Computed values

Crystal; Case; Theory; Remark; Result
(2×1)-reconstructed Si0.5Ge0.5(100) surface with each dimer atom terminated by one hydrogen atom; etch step (*Ge)(*GeH)(*Si)SiH + HF(g) → (*GeH)(*Si)SiHF + *GeH (HF breaking the Si-Ge back bond), at the Si that starts bonded to H at 1.49, Si at 2.36, Ge at 2.40 and Ge at 2.45 Å, whose 2.40 Å bond breaks, 1.22 nm² cell; r2SCAN+rVV10; one random arrangement of the alloy; "Si-F distance at the transition state (a bond that the reaction forms) 1.94 Å; Ge-H distance at the transition state (a bond that the reaction forms) 1.86 Å; scissile F–H bond length in the transition structure 1.11 Å; scissile Si–Ge bond length in the transition structure 2.84 Å; lower bound on the imaginary frequency of the transition state 639 cm⁻¹"
a-Si3N4 with 4.3 NH2/nm² and 4.3 NH/nm²; etch step (*N)3SiF + HF(g) → (*N)2SiF2 + *NH (HF breaking the Si-N back bond, with a neighbouring group of the surface as the proton's relay), at the Si that starts bonded to F at 1.61, N at 1.74, N at 1.74 and N at 1.75 Å, whose 1.74 Å bond breaks, 1.16 nm² cell; r2SCAN+rVV10; "one patch of a glass that a learned potential made; one site of one small amorphous model; the saddle covers only a later part of the step; the surface is metastable, as it has a lower form"; "Si-F distance at the transition state (a bond that the reaction forms) 1.59 Å; N-H distance at the transition state (a bond that the reaction forms, shorter of two) 1.03 Å; N-H distance at the transition state (a bond that the reaction forms, longer of two) 1.43 Å; scissile F–H bond length in the transition structure 2.96 Å; scissile N–H bond length in the transition structure 1.27 Å; scissile Si–N bond length in the transition structure 2.79 Å"
α-cristobalite SiO2(101) with 4.9 F per nm²; "etch step (*O)2SiF2 + CHF3(g) → (*O)SiF3 + *OCHF2 (CHF3 breaking the Si-O back bond; once the site has reacted with 1 HF), 1.63 nm² cell"; r2SCAN+rVV10; -; "Si-F distance at the transition state (a bond that the reaction forms) 1.67 Å; O-C distance at the transition state (a bond that the reaction forms) 2.36 Å; scissile F–C bond length in the transition structure 2.40 Å; scissile Si–O bond length in the transition structure 1.72 Å"
hydrogen-terminated silicon (111) with one Si-H bond per top-layer atom; etch step (*Si)GeH2F → *SiF + GeH2(g) (GeH2 leaving), 1.15 nm² cell; r2SCAN+rVV10; the saddle covers only part of the step; "Si-F distance at the transition state (a bond that the reaction forms) 1.82 Å; scissile Ge–F bond length in the transition structure 2.04 Å; scissile Ge–Si bond length in the transition structure 2.66 Å"
4H-SiC(0001), with one H on each top Si atom; etch step (*C)3SiF + HF(g) → (*C)2SiF2 + *CH (HF breaking the Si-C back bond), 0.98 nm² cell; r2SCAN+rVV10; on the hexagonally stacked one of this polytype's two terraces; "Si-F distance at the transition state (a bond that the reaction forms) 1.86 Å; C-H distance at the transition state (a bond that the reaction forms) 1.38 Å; scissile F–H bond length in the transition structure 1.13 Å; scissile Si–C bond length in the transition structure 2.15 Å; lower bound on the imaginary frequency of the transition state 765 cm⁻¹"
amorphous Si2N2O surface with 1.7 NH2/nm², 3.4 OH/nm² and 3.4 NH/nm²; "etch step (*NH)(*O)SiF2 + HF(g) → (*O)SiF3···*NH2 (HF adding across the Si-N back bond; once the site has reacted with 1 HF), at the Si that starts bonded to F at 1.58, F at 1.60, O at 1.62 and N at 1.68 Å, 1.18 nm² cell"; r2SCAN+rVV10; "one patch of a glass that a learned potential made; one site of one small amorphous model; the surface is metastable, as it has a lower form"; "Si-F distance at the transition state (a bond that the reaction forms) 2.18 Å; N-H distance at the transition state (a bond that the reaction forms) 1.30 Å; scissile F–H bond length in the transition structure 1.13 Å; lower bound on the imaginary frequency of the transition state 537 cm⁻¹"